{"compound": "CaLaPdGa intermetallic", "space_group": "#38", "method": "r2SCAN meta-GGA", "average QTAIM atomic volume of Ca [Å^3]": 15.5, "average QTAIM atomic volume of La [Å^3]": 26.0, "average QTAIM atomic volume of Pd [Å^3]": 31.3, "average QTAIM atomic volume of Ga [Å^3]": 30.6}